First-principles data

| crystal | case | method | shortest Sn-C distance (center to ligand) [Å] | longest Sn-C distance (center to ligand) [Å] | Sn-Cl distance [Å] | smallest C-Sn-C angle [degrees] | largest C-Sn-C angle [degrees] | smallest C-Sn-Cl angle [degrees] |
|---|---|---|---|---|---|---|---|---|
| gaseous SnEt3Cl⁺ | doublet, cation of: chlorotriethyltin | ωB97X-D3(BJ) | 2.115 | 2.452 | 2.289 | 98 | 133 | 95 |